{"compound": "single copper solute atom on a substitutional site 2.4 Å below the (111) surface of aluminum", "method": "BEEF-vdW on rescaled rev-vdW-DF2 geometries", "remark": "the same calculation in rev-vdW-DF2 missed its lab check on pure metals", "substitution energy (Cu taken from solid Cu, Al returned to solid Al) [eV]": -0.09, "segregation energy (from the like site 4.7 Å deep, negative if this site is favored) [eV]": 0.00}
{"compound": "beta-Si3N4", "system": "substitutional bismuth on the silicon site (Bi_Si), charge +1, atom: N with 2 Si at 1.72 Å and 1 Bi at 2.02 Å, 2.0 Å from the defect", "method": "r2SCAN", "Bader charge of N (ground state) [e]": -1.90, "change in the Bader charge of N (from the perfect crystal) [e]": 0.41}
{"compound": "first intermediate in the aqueous cleavage of the Hf-O bond of HfF3-OSi(OH)3 (a cluster model of a silicate of Hf) by HF", "system": "3 further explicit waters, etchant at 1 mol/L, a path on which the metal first binds the new group; at this point: with the bond whole and a new group other than water on the metal", "method": "ωB97M-V/SMD//B3LYP-D4", "Hf-O Wiberg bond order (bond to the leaving group)": 0.66, "intrinsic atomic orbital charge on the central Hf [e]": 1.89, "intrinsic atomic orbital charge on the leaving O [e]": -0.99}
{"compound": "reaction Al(CH3)3* → Al(CH3)2* + CH3* on Al-terminated RuAl(100) precovered with 6.5 CH3 per nm²", "system": "surface cell area 1.07 nm²", "method": "harmonic transition-state theory on RPBE//rev-vdW-DF2", "remark": "the layer rearranges into a higher form than its reference, and a lower one may exist; only an estimate, as no saddle converged; may be too fast, as any rise to the separated fragments isn't counted; the reactant is unbound in this method, so this means little", "log10 of the forward rate constant in s⁻¹ (200 °C)": -12.5, "log10 of the forward rate constant in s⁻¹ (300 °C)": -8.6, "log10 of the forward rate constant in s⁻¹ (400 °C)": -5.8}
{"compound": "Cp adsorbed on Ru(0001)", "method": "r²SCAN+rVV10//rev-vdW-DF2", "remark": "the same calculation in rev-vdW-DF2 missed its lab check", "formation energy (against CH4(g) and H2(g)) [eV]": 4.04}
{"compound": "*SiBrI3 → *SiBrI2 + *I on C54-TiSi2(111) (Si-terminated)", "method": "harmonic transition-state theory on RPBE//rev-vdW-DF2", "remark": "the reactant is unbound in this method, so this means little", "log10 of the forward rate constant in s⁻¹ (200 °C)": 10.1, "log10 of the forward rate constant in s⁻¹ (300 °C)": 10.6, "log10 of the forward rate constant in s⁻¹ (400 °C)": 10.9}
{"compound": "amorphous indium gallium zinc oxide with an atomic ratio of In:Ga:Zn = 1:1:2", "system": "O atom (neighbours Ga at 1.84 Å (which has 4 O), Zn at 2.03 Å (4 O), In at 2.22 Å (5 O), Zn at 2.25 Å (4 O); 3.79 Å from the defect) at an O vacancy holding one H (charge -1; as H on metal; the missing O was bonded to 2 In and 2 Zn; nearest metals Zn at 1.6 Å, In at 1.9 Å, Zn at 2.3 Å, In at 2.8 Å and Zn at 3.5 Å)", "method": "LAK on r²SCAN geometries", "remark": "such values missed their lab check; a learned potential made the glass; metals trap two of the electrons, and in HSE06 such forms are almost never as stable as charge +1", "quadrupole coupling C_Q of ¹⁷O [MHz]": -2.03, "field-gradient asymmetry η": 0.54}
{"compound": "aqueous [Ru(C3H3NS)(H2O)5]³⁺", "system": "octahedral, doublet, ligand bound by 1 ring N; ligand, in any protonation state: thiazole", "method": "B3LYP-D4/C-PCM with no outer waters", "highest harmonic wavenumber [cm-1]": 3782}
{"compound": "TaNBr3* → TaBr3* + N* on ε-TaN(10-11) (N-terminated)", "method": "optB88-vdW//rev-vdW-DF2", "remark": "this method puts whole depositions too far uphill", "reaction energy (each species adsorbed separately) [eV]": 0.91}
{"compound": "θ-CuAl2", "system": "substitutional iron on the aluminum site (Fe_Al)", "method": "r2SCAN", "remark": "not checked against measurements", "lowest principal value of the elastic dipole (positive if it expands the crystal) [eV]": -4.9, "middle principal value of the elastic dipole (positive if it expands the crystal) [eV]": -2.8, "highest principal value of the elastic dipole (positive if it expands the crystal) [eV]": -1.2}
{"compound": "[Zn(NO3)2(H2O)4] (solvent: water)", "system": "octahedral, singlet, ligand bound by 2 O; ligand, in any protonation state: nitrate", "method": "ωB97M-V/SMD//B3LYP-D4 with no outer waters", "Wiberg bond order from Zn to the ligand's O": 0.11, "lowest Wiberg bond order from Zn to water": 0.11, "highest Wiberg bond order from Zn to water": 0.12}
{"compound": "Ge dangling bond backed by two Si and one Ge near the interface of SiO2 on relaxed Si0.75Ge0.25(001)", "system": "0.9 Å into the Si0.75Ge0.25 from interface 1, total charge +1, reaction: Ge-H + H on an anion → bare Ge + H2", "method": "r2SCAN", "remark": "one path at one site in one model; the reactants have a lower arrangement; only H's modes are counted; the same calculation in HSE06 missed its lab check", "zero-point correction to the forward barrier (with hydrogen) [eV]": -0.122, "zero-point correction to the forward barrier (with deuterium) [eV]": -0.086, "zero-point correction to the reverse barrier (with hydrogen) [eV]": 0.006, "zero-point correction to the reverse barrier (with deuterium) [eV]": 0.004, "zero-point correction to the reaction energy (with hydrogen) [eV]": -0.127, "zero-point correction to the reaction energy (with deuterium) [eV]": -0.090}